DFT results

Crystal & Symmetry & Case & Method & Remark & Result \\
\hline
amorphous In-Ga-Zn-O (In:Ga:Zn = 4:1:1) & - & Zn atom (bonded to 4 O; 3.80 Å from the defect) at an O vacancy holding one H (charge -1; as H on metal; the missing O was bonded to 3 In and 1 Ga; nearest metals In at 2.2 Å, In at 2.2 Å, Ga at 2.6 Å, In at 2.9 Å and In at 3.0 Å) & r²SCAN & not checked against measurements; a learned potential made the glass; metals trap two of the electrons, and in HSE06 such forms are almost never as stable as charge +1; includes a lasting rearrangement of the glass; without the cell's charged background, about 0.2 eV higher per unit of positive charge; with the core hole its sign may differ & initial-state Zn 1s core-level shift (CLS) from the mean Zn binding energy in the defect-free film 0.33 eV; Zn 1s binding energy shift without final-state effects, relative to the same atom in the absence of the defect 0.07 eV \\
scandium-doped HfO2, monoclinic P21/c polymorph, 12.5% cation-site substitution, 3.12% of O sites vacant as compensation & - & in-plane cell vectors of the polar phase's (001) plane scaled by -2% biaxial strain, own orientation of lowest energy, one special quasi-random Hf28Sc4O62 cell & r²SCAN & not checked against measurements & average clamped static dielectric constant 16.4; clamped static out-of-plane κ for the long axis along the film normal and the 2-fold axis in the film plane 14.9; ε∞ (mean) 4.51; lowest principal low-frequency permittivity at constant strain, electronic plus ionic 14.2; intermediate principal static dielectric constant at constant strain 17.3; highest principal static k value at fixed strain 17.6 \\
indium gallium zinc oxide & P2/m & oxygen-site nitrogen neighboring a vacant oxygen site (NO–VO), Ga and Zn ordered in rows, charge 0, spin 1/2, on the O site with 2 Ga and 2 Zn at a mean 1.99 Å and the O site with 2 Ga and 2 Zn at a mean 2.03 Å, about C1 symmetry, nucleus: N with 2 Ga at 1.86 to 1.92 Å and 2 Zn at 1.98 to 2.00 Å, part of the defect, 3.77 Å from the atom with the most spin & DD-PBE0 on HSE06 geometries & this charge is never the stable one & ¹⁴N isotropic hyperfine coupling constant 18.7 MHz; nitrogen-14 anisotropic hyperfine parameter (A∥ − a)/2 2.80 MHz; ¹⁴N quadrupole coupling constant e²qQ/h 1.13 MHz; site spin magnetisation (Voronoi-cell integration) 0.057 electrons \\
amorphous In-Ga-Zn oxide (In:Ga:Zn = 2:1:1) & - & H atom (neighbours Zn at 1.76 Å (which has 2 O), In at 1.98 Å (5 O); nearest O at 2.57 and 2.75 Å) at an O vacancy holding one H (charge -1; as H on metal; the missing O was bonded to 2 In and 2 Zn; nearest metals Zn at 1.5 Å, In at 2.1 Å, In at 2.2 Å, Zn at 2.4 Å and In at 3.4 Å) & r²SCAN & such values missed their lab check, which had only other elements; a learned potential made the glass; it may ionize in a larger cell; metals trap two of the electrons, and in HSE06 such forms are almost never as stable as charge +1 & NQCC C_Q for ²H -0.030 MHz; electric field gradient asymmetry parameter 0.87 \\
gaseous Nb(NMe2)5 & - & name: pentakis(dimethylamido)niobium & binary-encounter-Bethe (BEB) theory on Hartree-Fock orbitals with an ωB97M-V threshold & not checked against measurements; Hartree-Fock's electronic state may differ from DFT's & electron-impact ionization rate constant (Maxwellian EEDF, Te = 2 eV) 2.1e-15 m³/s; electron-impact ionization rate constant (Maxwellian EEDF, Te = 3 eV) 1.2e-14 m³/s; electron-impact ionization rate constant (Maxwellian EEDF, Te = 5 eV) 6.3e-14 m³/s; electron-impact ionization rate constant (Maxwellian EEDF, Te = 10 eV) 3.1e-13 m³/s \\
the reaction AlCpI2* → AlI2* + (Cp)* on Al/Ir-terminated IrAl(110) & - & - & harmonic transition-state theory on optB88-vdW//rev-vdW-DF2 & the same calculation in rev-vdW-DF2 missed its lab check on barriers; further bonds break past the saddle & log10(kf/s⁻¹) at 200 °C 6.2; log10(kf/s⁻¹) at 300 °C 7.5; log10(kf/s⁻¹) at 400 °C 8.4; log10 of the reverse rate constant in s⁻¹ at 300 °C, per site at unit coverages 8.4; log10 of the reaction probability per gas-surface collision at 300 °C 0.0 \\
amorphous InGaO_x (In/Ga = 1/1) & - & O atom (neighbours Ga at 1.81 Å (which has 4 O), In at 2.06 Å (6 O), In at 2.30 Å (6 O); 2.9 Å from the defect) at an O vacancy (charge 0; the missing O was bonded to 1 In and 2 Ga; nearest metals Ga at 1.6 Å, In at 2.2 Å, Ga at 3.1 Å, Ga at 3.7 Å and In at 3.8 Å) & LAK on r²SCAN geometries & such values missed their lab check; a learned potential made the glass & electric quadrupole coupling constant C_Q of the O-17 nucleus 5.30 MHz; electric field gradient asymmetry parameter 0.63 \\
amorphous Si3N4 with 4.3 NH2 and 4.3 NH per nm² & - & PCl3 adsorbed, 1.16 nm² cell, gas at 10 Pa & transition-state theory on ωB97M-V//r²SCAN+rVV10 & not checked against measurements; one patch of a glass that a learned potential made; the adsorbed molecule has a nearly broken bond; the slab has a lower form & log10 of the fractional coverage of physisorbed or chemisorbed intact molecules in equilibrium with the gas at 250 °C, not counting reactions -5.2 \\
loss of a C atom from CCCCC* to give CCCC* + C* on an Al-terminated θ-CuAl2(001) slab & - & - & harmonic transition-state theory on RPBE//rev-vdW-DF2 & the surface itself rearranges & log10(kf/s⁻¹) at 200 °C -7.2; log10(kf/s⁻¹) at 300 °C -3.7; log10(kf/s⁻¹) at 400 °C -1.3; log10 of the reverse rate constant in s⁻¹ at 300 °C, per site at unit coverages 0.8 \\
t-phase ZrO2 (P42/nmc) with 12.5% Tm (cation-site basis) and 3.12% compensating O vacancies (O-site basis) & - & unstressed, disorder represented by a single Zr28Tm4O62 quasirandom cell & r²SCAN+rVV10 & - & ρ 6.495 g/cm³; effective polar phonon frequency 250 1/cm \\
elementary step SiCl2SiCl3* + * → SiCl3* + SiCl2* on Si-terminated NiSi2(111) & - & - & rev-vdW-DF2 & this method missed its lab check; further bonds break past the saddle & activation energy (Ea) relative to the adsorbed reactant state 0.56 eV \\
bare cubic TaN(100), distorted & - & reaction HfI4 → HfI3* + I*, 1.54 nm² cell & RPBE//r²SCAN+rVV10 & r2SCAN+rVV10 missed its lab check on barriers; its electronic state is in doubt; the ideal slab's distortion is peculiar to this cell & activation barrier from the adsorbed state 0.65 eV \\